DFT results

- amorphous HfO2 bearing 6.7 OH groups per square nanometer, surface Hf atom (bonded to 6 O, and to F of the adsorbate; 3.1 Å below the adsorbate-free surface's top heavy atom) beside reacted ClF3 (split into ClF (with no bond to the surface) and 2 × F (on Hf)), coverage 0.84 per nm²: PBEsol ΔSCF on r2SCAN+rVV10 geometries (remark: its lab check passed, but had no case like this; one small patch, and a learned potential made the glass; other products may be lower; less sure for a transition metal in a compound) Hf 4f7/2 BE shift from the substrate signal 0.27 eV
- α-cristobalite SiO2(101) with 4.9 NH2 per nm², Hf atom (in Cl3Hf; bonded to 3 Cl, and to 3 N of the surface) of the adsorbed product of the step N-H* + HfCl4 → N-HfCl3* + HCl, coverage 0.61 per nm²: HSE06 ΔSCF on r2SCAN+rVV10 geometries (remark: not checked against measurements; one of several forms of this termination; the surface is metastable, as it has a lower form; the product may have lower forms; less sure for a transition metal in a compound) Hf 4f7/2 BE shift from Hf with 4 bonded Cl neighbors in HfCl4 vapor -3.20 eV